Crystal  Space group  Case  Functional  Remark  Result
bare Mo(110)  -  C atom (bonded to O and Mo; one of 3 alike) of intact adsorbed Mo(CO)6, coverage 0.89 per nm²  r2SCAN ΔSCF on r2SCAN+rVV10 geometries  not checked against measurements; partly dissociated, with a bond stretched by over 18%  C 1s core-level shift (work function of the adsorbate-free surface added) with respect to C bound to O and Mo in gaseous molybdenum hexacarbonyl -2.73 eV; initial-state part of the C 1s shift (relative to C bonded to O and Mo in gaseous hexacarbonylmolybdenum, after adding the adsorbate-free surface's work function) -0.20 eV; final-state (screening) part of the C 1s shift (relative to C bonded to O and Mo in gaseous hexacarbonylmolybdenum, after adding the adsorbate-free surface's work function) -2.53 eV
OH-terminated α-cristobalite SiO$_{2}$(101) bearing 4.9 single Si–OH groups per square nanometer  -  C atom (bonded to 3 H and Al; one of 2 alike) of intact adsorbed AlMe2(OiPr), areal coverage of 0.61 per square nanometer  PBEsol ΔSCF on r2SCAN+rVV10 geometries  not checked against measurements  C 1s photoelectron binding-energy shift ΔE$_{b}$, taking C bonded to 3 H and Al in gaseous Me2Al(O-i-Pr) as zero -0.99 eV
monoclinic ordered Hf$_{0.5}$Zr$_{0.5}$O$_{2}$  Pc, no. 7  C$_\text{O}$ center, polar orthorhombic phase, Hf and Zr in alternate (001) planes, charge +2, on the O site with 2 Hf at 2.12 to 2.24 Å and 2 Zr at 2.15 to 2.26 Å, atom: C with 2 O at 1.48 to 1.50 Å, 1 Hf at 2.18 Å and 2 Zr at 2.22 to 2.81 Å, part of the defect  r2SCAN ΔSCF  such values missed their lab check  C 1s core-level shift with respect to C_O in the -2 charge state 5.27 eV; C 1s BE shift due to initial-state effects, relative to the C-on-O defect at q = -2 4.71 eV; final-state relaxation contribution to the C 1s BE shift (reference: C on the O sublattice at charge -2) 0.56 eV
am-Al$_{2}$O$_{3}$ with a surface OH concentration of 7.2 per nm²  -  C atom (in C3H7Cl2Si; bonded to 3 H and C) of reacted Si(nPr)Cl3 (split into C3H7Cl2Si (on O) and Cl (with no bond to the surface)), areal coverage of 0.90 per square nanometer  HSE06 ΔSCF on r2SCAN+rVV10 geometries  not checked against measurements; one small patch, and a learned potential made the glass; the surface is metastable, as it has a lower form; other products may be lower  core-level C 1s binding-energy shift (relative to C bonded to 3 H and C in gaseous Si(nPr)Cl3) -0.93 eV
amorphous HfO2 with 6.7 OH per nm²  -  C atom (bonded to 3 H and O; one of 4 alike) of intact adsorbed Hf(OMe)4, coverage 0.84 per nm²  PBEsol ΔSCF on r2SCAN+rVV10 geometries  not checked against measurements; one small patch, and a learned potential made the glass  C 1s binding energy shift relative to C bonded to 3 H and O in gas-phase Hf(OMe)4 -1.37 eV
clean (110) surface of RuAl  -  C atom (bonded to 3 H and Al) of intact adsorbed AlMe3, areal coverage of 1.00 per square nanometer  r2SCAN ΔSCF on r2SCAN+rVV10 geometries  not checked against measurements  ΔE$_{B}$(C 1s) relative to C bound to 3 H and Al in gaseous Me3Al, after adding the work function Φ of the adsorbate-free surface -1.54 eV; initial-state part of the C 1s shift (relative to C bonded to 3 H and Al in gaseous AlMe3, after adding the adsorbate-free surface's work function) 0.41 eV; final-state (screening) part of the C 1s shift (relative to C bonded to 3 H and Al in gaseous AlMe3, after adding the adsorbate-free surface's work function) -1.95 eV
Si(100)-(2×1) with the dangling bond of every dimer atom saturated by one Cl  -  C atom (in C2H4; bonded to 2 H and C, and to Si of the surface; one of 2 alike) of reacted C2H4 (inserted into a surface Si-Si bond), areal coverage of 0.85 per square nanometer  PBEsol ΔSCF on r2SCAN+rVV10 geometries  not checked against measurements; other products may be lower  C 1s binding energy minus that of C bonded to 2 H and C in gaseous C$_{2}$H$_{4}$ -1.41 eV
adsorbate-free Ir (111) facet  -  C atom (in C2H5; bonded to 2 H and C, and to Ir of the surface; one of 2 alike) of the adsorbed product of the step ZnEt* → Zn* + Et* (earlier: ZnEt2 dissociates at its bond to Et), areal coverage of 0.98 per square nanometer  r2SCAN ΔSCF on r2SCAN+rVV10 geometries  not checked against measurements; the product may have lower forms  binding-energy shift of the C 1s XPS peak, vacuum-referenced by adding the adsorbate-free surface's work function, relative to C attached to 3 H and one C in gas-phase ZnEt2 -1.86 eV; initial-state part of the C 1s shift (relative to C bonded to 3 H and C in gaseous ZnEt2, after adding the adsorbate-free surface's work function) 1.51 eV; final-state (screening) part of the C 1s shift (relative to C bonded to 3 H and C in gaseous ZnEt2, after adding the adsorbate-free surface's work function) -3.37 eV
AlN(0001) surface with 3/4 of the topmost Al atoms terminated by NH$_{2}$ and the remaining 1/4 by NH$_{3}$  -  C atom (in C4HF5; bonded to 2 F and C) of reacted hexafluorobutadiene (split into C4HF5 (with H from the slab, on N) and F (with no bond to the surface)), areal coverage of 1.00 per square nanometer  PBEsol ΔSCF on r2SCAN+rVV10 geometries  not checked against measurements; the slab has an unscreened polarization field; other products may be lower  C 1s binding energy minus that of C bonded to 2 F and C in gaseous C$_{4}$F$_{6}$ -2.77 eV
β-Si$_{3}$N$_{4}$(0001) (6.0 NH$_{2}$/nm², 6.0 NH/nm²)  -  C atom (in C5HF6O2, which has no bond to the surface; bonded to H and 2 C) of reacted hexafluoroacetylacetone (enol) (split into C5HF6O2 (with no bond to the surface) and H (on N)), areal coverage of 0.67 per square nanometer  HSE06 ΔSCF on r2SCAN+rVV10 geometries  not checked against measurements; other products may be lower  C 1s XPS chemical shift with respect to gaseous hfacH (C bonded to H and 2 C) -3.63 eV
Si-terminated bare CoSi$_{2}$(111) surface (outermost trilayer Si-Co-Si)  -  C atom (bonded to H and 2 C, and to Si of the surface; one of 2 alike) of intact adsorbed CpH, areal coverage of 0.91 per square nanometer  r2SCAN ΔSCF on r2SCAN+rVV10 geometries  not checked against measurements  core-level C 1s binding-energy shift (relative to C bonded to H and 2 C in gaseous CpH, 1.35 and 1.49 Å from its heavy neighbours, after adding the adsorbate-free surface's work function) -0.98 eV; initial-state part of the C 1s shift (relative to C bonded to H and 2 C in gaseous CpH, 1.35 and 1.49 Å from its heavy neighbours, after adding the adsorbate-free surface's work function) 1.63 eV; final-state (screening) part of the C 1s shift (relative to C bonded to H and 2 C in gaseous CpH, 1.35 and 1.49 Å from its heavy neighbours, after adding the adsorbate-free surface's work function) -2.61 eV
hydroxylated w-ZnO(0001) with a bridging OH coverage of 5.6 nm⁻²  -  C atom (bonded to H and 2 C; one of 5 alike) of intact adsorbed aniline, areal coverage of 0.92 per square nanometer  r2SCAN ΔSCF on r2SCAN+rVV10 geometries  not checked against measurements; the slab has an unscreened polarization field; a bond of the surface opens  core-level C 1s binding-energy shift (relative to C bonded to H and 2 C in gaseous aniline, 1.39 and 1.40 Å from its heavy neighbours) -1.42 eV; initial-state part of the C 1s shift (relative to C bonded to H and 2 C in gaseous aniline, 1.39 and 1.40 Å from its heavy neighbours) -0.05 eV; final-state (screening) part of the C 1s shift (relative to C bonded to H and 2 C in gaseous aniline, 1.39 and 1.40 Å from its heavy neighbours) -1.37 eV
bare C54-TiSi2(001)  -  C atom (bonded to 3 H and Si; one of 3 alike) of intact adsorbed SiMe3Cl, coverage 0.64 per nm²  RPBE ΔSCF on r2SCAN+rVV10 geometries  not checked against measurements; the thin slab distorts; the surface is metastable, as it has a lower form; at best metastable, as a reacted form is lower; a charge-transfer final state, so the main line may lie higher  binding-energy shift ΔE$_{B}$ of the C 1s level from that of C bound to 3 H and Si in gaseous (CH3)3SiCl after addition of the adsorbate-free surface's work function φ -0.62 eV
4H-SiC  P6$_{3}$mc, no. 186  P$_\text{Si}$–F$_\text{i}$ pair, 4H polytype, charge 0, on the Si site with 4 C at 1.88 to 1.89 Å, atom: C with 1 P at 1.85 Å, 3 Si at 1.87 to 1.98 Å and 1 F at 2.24 Å, 1.8 Å from the defect  HSE06 ΔSCF on r2SCAN geometries  such values missed their lab check  C 1s BE shift referenced to the same crystallographic site in the pristine host 0.57 eV; C 1s XPS chemical shift vs. the mean of all carbon sites in the defect-free crystal 0.54 eV
adsorbate-free Rh (111) facet  -  C atom (in C2H5S; bonded to 3 H and C) of reacted EtSH (split into C2H5S (on Rh) and H (on Rh)), areal coverage of 1.01 per square nanometer  RPBE ΔSCF on r2SCAN+rVV10 geometries  not checked against measurements; other products may be lower  core-level C 1s binding-energy shift (relative to C bonded to 3 H and C in gaseous EtSH, after adding the adsorbate-free surface's work function) -0.97 eV
adsorbate-free W (110) facet  -  C atom (in C2H5; bonded to 2 H and C, and to 3 W of the surface) of reacted GaEt3 (split into C4H10Ga (on W) and C2H5 (on W)), areal coverage of 0.88 per square nanometer  PBEsol ΔSCF on r2SCAN+rVV10 geometries  not checked against measurements; other products may be lower  core-level C 1s binding-energy shift (relative to C bonded to 2 H, C and Ga in gaseous GaEt3, after adding the adsorbate-free surface's work function) 0.42 eV